{"compound": "In-Ga-Zn oxide (amorphous, 3:1:2 metal atomic ratio)", "system": "O atom (neighbours Zn at 1.95 Å (which has 4 O), In at 2.13 Å (5 O), In at 2.16 Å (5 O), In at 2.17 Å (6 O); 2.59 Å from the defect) at an O vacancy (charge 0; the missing O was bonded to 4 In; nearest metals In at 2.0 Å, In at 2.1 Å, In at 2.2 Å, In at 2.6 Å and Ga at 3.5 Å)", "method": "HSE06 ΔSCF on r²SCAN geometries", "remark": "not checked against measurements; a learned potential made the glass; includes a lasting rearrangement of the glass", "ΔE_B(O 1s) with respect to the pristine-film O average [eV]": 0.05}
{"compound": "monoclinic zirconium(IV) oxide", "system": "nitrogen at the oxygen position next to nitrogen at the oxygen position, minimum-energy configuration at every charge state", "method": "DFT-HSE06", "remark": "not checked against measurements", "relaxation volume at charge +3, Fermi level at the top of the valence band [Å³]": 5.4, "relaxation volume at charge +3, Fermi level at the bottom of the conduction band [Å³]": 3.7}
{"compound": "In-Ga-Zn oxide (amorphous, 3:2:1 metal atomic ratio)", "system": "nearest metal to an H on metal at an O vacancy holding two H (charge 0)", "method": "DFT-r2SCAN", "remark": "such values missed their lab check, which had only other elements; a learned potential made the glass", "mean magnitude of the ¹¹⁵In quadrupolar coupling constant C_Q over 6 sites where that atom is In [MHz]": 295, "¹¹⁵In C_Q magnitude (min. of 6 In sites) [MHz]": 103, "highest absolute value of C_Q(¹¹⁵In) across 6 sites occupied by indium [MHz]": 443, "1σ spread in the magnitude of C_Q(¹¹⁵In) across 6 In sites [MHz]": 134}
{"compound": "gallium mononitride", "system": "fluorine at the nitrogen position next to manganese at the gallium position, overall spin moment 4 μB when the defect charge is +2, 5 μB when it is +1", "method": "HSE06 + one-dimensional multiphonon theory", "remark": "such values missed their lab check badly, and real capture can be far faster", "hole capture cross-section σ_p at 300 K via direct multiphonon emission, defect charge q = +1 before capture [cm²]": 1.7e-18, "hole capture cross-section σ_p at 150 K via direct multiphonon emission, defect charge q = +1 before capture [cm²]": 4.1e-19, "hole capture cross-section σ_p at 450 K via direct multiphonon emission, defect charge q = +1 before capture [cm²]": 3e-18, "hole capture coefficient C_p at 300 K by direct multiphonon capture, initial charge state +1 [cm³/s]": 1.8e-11, "thermal activation energy of σ_p near 300 K, hole capture by the defect in charge state +1 [eV]": 0.04}